First-principles data

r2SCAN molecular dynamics gives the Al recoil in AlN (P6₃mc) (wurtzite (B4), 4-fold coordinated by N, 192-atom box at 0 K, initial momentum tilted about 3° from [10-10] and 59° from the bond vector toward a neighbor, with the N atom 3.6 Å ahead lying 0.5 Å off the recoil axis, one simulation with 97.2 eV transferred to the struck atom) an instantaneous KE of the primary recoil (t = 35.63 fs) of 0.14 eV, an instantaneous KE of the primary recoil (t = 54.58 fs) of 0.27 eV, an instantaneous KE of the primary recoil (t = 82.19 fs) of 0.34 eV, an instantaneous KE of the primary recoil (t = 122.27 fs) of 1.00 eV, an instantaneous KE of the primary recoil (t = 179.98 fs) of 0.97 eV and an instantaneous KE of the primary recoil (t = 270.8 fs) of 0.14 eV.

r2SCAN molecular dynamics gives the Sb recoil in Sb₂Te₃ (quintuple-layer tetradymite, 6 bonded Te, 140 atoms at 0 K with the r2SCAN+rVV10 lattice, PKA direction roughly 3° from [11-20], 43° from pointing at a bonded neighbour, its line passing 0.2 Å from the Sb atom 4.3 Å ahead, a single 7.57 eV recoil event) an instantaneous KE of the primary recoil (t = 865.28 fs) of 0.05 eV.

r2SCAN molecular dynamics gives the S recoil in MoS₂ (2H form, one trajectory with 15.7 eV transferred to an atom bound to 3 molybdenum atoms, supercell of 150 atoms at 0 K on the r2SCAN+rVV10 lattice, initial momentum approx. 3° off [10-10] and 65° off the direction toward a bonded neighbour, its line passing 1.4 Å from the Mo site 3.7 Å further on) an instantaneous KE of the primary recoil (t = 442.45 fs) of 0.05 eV.

r2SCAN molecular dynamics predicts that the S recoil in WS₂ (2H stacking, PKA with 3 bonded W, 150-atom cell, 0 K, lattice from r2SCAN+rVV10, launched along [-1 0.24 0.76 0.03] (38° from a bonded neighbour), path 0.9 Å from the S atom 3.0 Å in front, one trajectory with 20.6 eV recoil energy) has an instantaneous KE of the primary recoil (t = 4.07 fs) of 19.00 eV, an instantaneous KE of the primary recoil (t = 5.13 fs) of 18.00 eV, an instantaneous KE of the primary recoil (t = 8.5 fs) of 13.71 eV, an instantaneous KE of the primary recoil (t = 12.44 fs) of 10.07 eV, an instantaneous KE of the primary recoil (t = 18.28 fs) of 10.03 eV and an instantaneous KE of the primary recoil (t = 27.07 fs) of 9.27 eV.